When Al_Zn in triclinic ZnIn3AsTe4 [P1, #1] (1/4 substitution) is calculated with r²SCAN (remark: doubtful), the substitutional energy is 0.67 eV.
We ran HSE06 on Pd_Si in ThSi2-type yttrium disilicide [I4_1/amd, #141] (1/20 substitution) and found that its substitutional energy is -3.09 eV.
We ran optB88-vdW on Ta_Zr (8-fold site) in D88 Zr5Si3 (1/20 substitution) (remark: doubtful: it includes the strain energy of another functional's geometry) and found that its substitutional energy is 0.39 eV.
We ran PET-OMAD-S (machine-learned potential) on Zr substituting for Ba (7-fold site) in Ba3Zn3Ga [P-1] (1 in 12) and found that its substitutional energy is 1.48 eV.
We ran r²SCAN on Ti_Ta in tetragonal Ta4AlGe [P4/mcc, #124] (1/16 substitution) and found that its substitutional energy is -0.36 eV.
When Zn_Au in tetragonal CrPd9Au2 [P4/mmm, #123] (1/4 substitution) is calculated with MACE-MPA-0 (machine-learned potential) (remark: not the ground state), the substitutional energy is -1.07 eV.
When Ge substituting for As (site 1 of 2) in Ca8As5P [I-4] (1 in 10) is calculated with PBEsol, the substitutional energy is 1.40 eV.
When P_O (3-fold site) in fergusonite lutetium niobate [C2/c, #15] (1/16 substitution) is calculated with SevenNet-l3i5 (machine-learned potential), the substitutional energy is 6.43 eV.
When Au_Pd in tetragonal Y3PdAg2 [P4/mmm, #123] (1/4 substitution) is calculated with HSE06 (remark: doubtful: it includes the strain energy of another functional's geometry), the substitutional energy is 0.19 eV.
When Cl_O (site 4 of 5) in triclinic Na2H4NiSe2O10 [P-1, #2] (1/20 substitution) is calculated with LDA (remark: doubtful: it includes the strain energy of another functional's geometry), the substitutional energy is 1.52 eV.
When Ga substituting for Mo (site 2 of 2) in Mo3VSe8 [P-6m2] (1 in 9) is calculated with rVV10, the substitutional energy is 3.46 eV.
We ran r2SCAN+D3(BJ)-ATM on Sn_Si in orthorhombic HfPtSi [Pnma, #62] (1/8 substitution) (remark: doubtful: it includes the strain energy of another functional's geometry) and found that its substitutional energy is 1.82 eV.